Computed values

With HSE06 on r2SCAN geometries, we obtain for an O atom (bonded to 3 In at 2.05 to 2.09 Å) in amorphous In2O3 (defect-free, quenched sample 4) (remark: such values missed their lab check; a learned potential made the glass) a NQCC C_Q for ¹⁷O of 4.70 MHz.

Calculations on the complex formed by a Sn substitutional on Hf and the F interstitial in m-HfO$_{2}$ (charge -3, atom: Sn with 7 O at 2.23 to 2.63 Å and 1 F at 2.52 Å, part of the defect) with PBEsol ΔSCF on r2SCAN geometries (remark: such values missed their lab check, which had only other elements) yield a Sn 3d core-level binding energy shift relative to substitutional Sn on the Hf site in charge state 0 of -2.11 eV.

Calculations on the gas-phase dissociation Ta(NEt)H3 → Ta(NEt)H2 + H with B2GP-PLYP-D3(BJ)//ωB97X-D3(BJ) (remark: not checked against measurements) yield a bond strength (BDE, 0 K) of 3.39 eV.

Calculations on *CH$_{2}$C(CH)NCH → *CHC(CH)NCH + *H on CoSi$_{2}$(111) (Si-terminated) with optB88-vdW//rev-vdW-DF2 (remark: the same calculation in rev-vdW-DF2 missed its lab check) yield an activation barrier relative to the adsorbed reactant of 1.00 eV.

Calculations on trimethylaluminium adsorbed on clean (110) facet of Mo (A = 1.12 nm², P = 10 Pa) with transition-state theory on r2SCAN+rVV10 (remark: a lower, reacted state exists) yield a lg θ$_{eq}$ for molecular adsorption at 250 °C, with no reactions considered of 0.0.

With scalar-relativistic r2SCAN, we obtain for a single gas-phase pair of neutral F and Ar atoms (lowest-lying state found, measured from the free-atom dissociation limit) (remark: not checked against measurements) an interatomic potential at 0.35 Å of 1062.4 eV, an interatomic potential at 0.4 Å of 776.2 eV, an interatomic potential at 0.45 Å of 587.7 eV, an interatomic potential at 0.5 Å of 450.0 eV, an interatomic potential at 0.6 Å of 254.6 eV and an interatomic potential at 0.7 Å of 143.0 eV.

Calculations on an O atom (bonded to 1 In, 1 Ga and 1 Zn; 3.52 Å from the defect) at an O vacancy (charge +2; the missing O was bonded to 3 In; nearest metals In at 2.2 Å, In at 2.9 Å, In at 3.0 Å, Zn at 3.1 Å and Ga at 3.6 Å) in amorphous In-Ga-Zn oxide (In:Ga:Zn = 2:1:2) with HSE06 on r2SCAN geometries (remark: such values missed their lab check; a learned potential made the glass) yield a NQCC C_Q for ¹⁷O of 4.22 MHz.

With rev-vdW-DF2//r2SCAN+rVV10, we obtain for the reaction [C2H5O]* + Ru(EtCp)2 → EtCp* + [C2H5O]Ru(EtCp) (Ru(EtCp)2 = bis(ethylcyclopentadienyl)ruthenium) at a full inhibitor layer of ethanol (bound by EtOH → C2H5O* + ½ H2; 4.7 per nm²), less one molecule per cell, on bare Cu(111) (1.48 nm² cell) (remark: not checked against measurements; a lower path may exist; an inhibitor lifts off the surface, over an unknown barrier; from a constrained structure, not a true saddle) a ΔE$_{TS}$ (vs. separated reactants) of 2.02 eV and an activation barrier from the adsorbed state of 2.66 eV.

With B2GP-PLYP-D3(BJ)//ωB97X-D3(BJ), we obtain for the gas-phase dissociative ionization e⁻ + Co(MeCp)(CO) → Co(MeCp) + CO⁺ + 2 e⁻ (remark: not checked against measurements; spin-contaminated) a thermodynamic threshold energy at 0 K of 16.17 eV.

Calculations on OH adsorbed on the clean α-MoO$_{3}$(010) surface (non-dissociative adsorption, θ = 0.77 nm⁻²) with HSE06-D3//r2SCAN+rVV10 (remark: not checked against measurements) yield a ΔE$_{ads}$ (negative means binding) of -0.17 eV.

Calculations on CF$_{2}$ on fluorinated monoclinic ZrO$_{2}$($\bar{1}$11) with 18.0 F/nm² (non-dissociative adsorption, θ = 0.75 nm⁻²) with HSE06-D3//r2SCAN+rVV10 (remark: not checked against measurements; the surface is metastable, as it has a lower form) yield a ΔE$_{ads}$ (negative means binding) of -0.86 eV.

Calculations on BCl$_{3}$ adsorbate on non-crystalline SiO$_{2}$ with an areal density of 4.1 Si-CH$_{3}$ groups per nm² (non-dissociative adsorption, θ = 0.69 nm⁻²) with r2SCAN+rVV10 (remark: one small patch, and a learned potential made the glass; at best metastable, as a reacted form is lower in r2SCAN+rVV10) yield a shortest nonbonded Cl···O distance between adsorbate Cl and surface O of 3.16 angstrom and a largest change in B-Cl bond length on adsorption of 0.009 angstrom.

With optB86b-vdW on r2SCAN geometries, we obtain for the Al interstitial in TiB$_{2}$ [P6/mmm] (remark: not checked against measurements; may not be converged with the cell's size; it pushes an atom of B off its site) a dissolution energy of Al, referenced to bulk Al of 9.25 eV.

With LAK + Boltzmann transport with a constant mean free path, we obtain for TaHgS$_{2}$ [R$\bar{3}$m] (r2SCAN-optimized geometry) (remark: not checked against measurements; without dispersion, so weakly bound layers or chains may lie too far apart; the lattice has imaginary phonons at 295 K in one or more functionals) a transverse orbital magnetoresistance Δρ/ρ at Bλ = 100 T nm (averaged over three axes) of 0.54 %, a transverse orbital magnetoresistance Δρ/ρ at Bλ = 1000 T nm (averaged over three axes) of 29 %, a longitudinal orbital MR ratio [ρ(B) − ρ(0)]/ρ(0) at Bℓ = 100 T nm, three-axis mean of 0.28 % and a longitudinal orbital MR ratio [ρ(B) − ρ(0)]/ρ(0) at Bℓ = 1000 T nm, three-axis mean of 16 %.

Calculations on a C atom (in C6H18N3Sn; bonded to 3 H and N; one of 6 alike) of reacted Sn(NMe2)4 (split into C6H18N3Sn (on Ru) and C2H7N (with H from the slab, with no bond to the surface)) on Ru(0001), with a full layer of H in fcc hollows (coverage 0.99 per nm²) with RPBE ΔSCF on r2SCAN+rVV10 geometries (remark: not checked against measurements; other products may be lower; the hole is probably overscreened in this small cell; a charge-transfer final state, so the main line may lie higher) yield a work-function-corrected C 1s binding energy shift (adsorbate-free surface Φ added) from C bonded to 3 H and N in tetrakis(dimethylamido)tin(IV) vapour of -0.60 eV.

With HISS, we obtain for an O vacancy near the interface of monoclinic HfO$_{2}$(001) on amorphous SiO$_{2}$ (0.6 Å deep in the a-SiO$_{2}$ layer measured from interface 1, bonded to 1 Hf and 1 Si) (remark: one site in one model; the same calculation in HSE06 missed its lab check) an effective electron correlation energy, U_eff, of the defect in charge state +1 of -1.55 eV, an effective electron correlation energy, U_eff, of the defect in charge state 0 of 2.16 eV and an effective electron correlation energy, U_eff, of the defect in charge state -1 of 0.73 eV.